First-principles data

We ran r²SCAN+rVV10 on Pca2₁ ZrO2 with 12.5% Ce on the cation sites (in-plane lattice fixed to the polar phase's (111) plane at +2% biaxial strain, most stable orientation of this phase, one Zr28Ce4O64 special quasirandom structure) (remark: not checked against measurements) and found that its shortest edge length of the pseudo-cubic unit cell is 5.156 Å, its intermediate pseudocubic lattice constant is 5.175 Å and its length of the longest pseudocubic cell edge is 5.351 Å.